| Crystal | System | Theory | Remark | Free energy of the pre-reaction complex with respect to the isolated reactants at 25 °C [kJ/mol] | Gibbs energy of activation Δ‡G at 25 °C referenced to the separated reactants (Al–Cl bond making, Al–N bond breaking) [kJ/mol] | G(product complex) − G(separated reactants) at 25 °C [kJ/mol] |
|---|---|---|---|---|---|---|
| breaking of the Al-N bond in a cluster model of AlN, Al(OH)2(H2O)-NHAl(OH)2(H2O), on reaction with HCl in the aqueous phase | 3 more waters included explicitly, 1 mol dm⁻³ etchant with its components already associated, proceeds directly with no adduct | ωB97M-V/SMD//B3LYP-D4 | this method missed its lab check; includes the metal's uptake of water; the metal may hold too few waters; forms with a further bridge, which can be much lower, were left out | -48.6 | 13.2 | -79.9 |